Simulation summary

[DFT-PBEsol] MnFe2Ni9 (P4/mmm, tetragonal), +3% biaxial strain in the (110) plane, other dimensions held: density of states within about 0.4 eV of the Fermi level = 0.829 states/eV per atom, spin polarisation near the Fermi level = -41.32 %, largest spin moment on one atom = 3.240 μB, energy relative to the unstrained cell = 27.70 meV/atom, mean in-plane stress, positive in tension = 13.44 GPa
[RPBE] ordered Sn0.25Ge0.75 (P-6m2, hexagonal): volume = 27.9 Å³/atom
[DFT-PBEsol] ordered In0.2Al0.8P (R3m, rhombohedral), -1% uniaxial strain along [0001]: hole mass (harmonic mean over directions) = 0.361 m_e, energy relative to the unstrained cell = 0.909 meV/atom, uniaxial stress, positive in tension = -1.361 GPa
[rev-vdW-DF2] In2PCl (P-6m2, hexagonal): volume = 34.1 Å³/atom
[DFT-PBE] ordered Ge0.125Si0.875C (P3m1, trigonal), +1.5% uniaxial strain along [0001]: lattice constant a = 3.110 Å, lattice constant c = 20.70 Å, density = 3.499 g/cm³, mean distance to the nearest neighbour = 1.908 Å, shortest distance from C to its first shell of neighbours = 1.902 Å, longest distance from C to its first shell of neighbours = 2.033 Å
[DFT-PBEsol] CdNi2O4 (Fd-3m, cubic), spins alternating (001) planes: volume = 10.7 Å³/atom
[PET-OMAD-S (machine-learned potential)] Cu2PbP2Cl2 (Fmm2, orthorhombic) (remark: doubtful: it includes the strain energy of another functional's geometry): formation energy = -0.23 eV/atom
[GFN1-xTB (tight binding)] Ga5AlN6 (R3, rhombohedral), +0.8% uniaxial strain along [0001]: energy relative to the unstrained cell = 0.452 meV/atom, uniaxial stress, positive in tension = 1.404 GPa
[DFT-PBE] BaCa2Ti3O9 (Cmmm, orthorhombic): volume = 12.2 Å³/atom
[PET-OMAD-S (machine-learned potential)] CdGa2SnSb4 (Cm): shear modulus (Hill average) = 20.66 GPa, Young's modulus (Hill average) = 53.29 GPa, Poisson's ratio (Hill average) = 0.289, longitudinal speed of sound in a polycrystal = 3.501 km/s, transverse speed of sound in a polycrystal = 1.906 km/s, elastic Debye temperature = 200.8 K
[DFT (LDA)] KScO2 (R-3m, rhombohedral), +1.6% biaxial strain in the (0001) plane: energy relative to the unstrained cell = 6.000 meV/atom, mean in-plane stress, positive in tension = 4.538 GPa
[DFT-PBEsol] Al5InN6 (P31m, trigonal): static dielectric constant = 9.4